| crystal | theory | remark | activation enthalpy at 298 K (one step, from separated reactants) [kJ/mol] |
|---|---|---|---|
| gas-phase reaction AlMe2(OiPr) + H2O → AlMe(OH)(OiPr) + CH4 | r2SCAN-D4//PBE0-D3(BJ) | not checked against measurements; the reactants first form a complex; the barrier from the reactants' complex may be much higher | -25.8 |